Simulation summary

When Hg2ZnTe2S in Cmc21 is calculated with AMSET without the carriers' screening of phonons (r²SCAN's bands fitted to HSE06's, with spin-orbit coupling), the relative contribution of polar optical phonons to electron scattering in the pure crystal at 600 K is 97 %, the AMSET peak σS² along the most favourable axis divided by σS² along the least favourable axis at equal n-type doping and 600 K is 1.2, the n-type PF_max at 600 K (AMSET, best axis) is 4.6 μW/(cm K²), the n-type electrical conductivity from AMSET at a carrier density of 10¹⁹ cm⁻³ and T = 600 K is 391 S/cm and the AMSET carrier mobility at an n-type doping level of 10¹⁹ cm⁻³ and T = 600 K is 244 cm²/(V s).
When Ag$_{2}$HgGeSeS$_{3}$ in Cm, #8 is calculated with AMSET (on HSE06's bands), the μ$_{e}$ in the photodiode is 181.3 cm²/(V s) and the μ$_{h}$ (photodiode) is 14.6 cm²/(V s).